* CuZnTe2 (R3m): r2SCAN+rVV10 CIELAB lightness 33, a* value 2, CIE b* -27, C*<sub>ab</sub> 27
* Ni4Pt3 (I4/mmm): r2SCAN meta-GGA average interband ε₂ between 800 and 2500 nm 50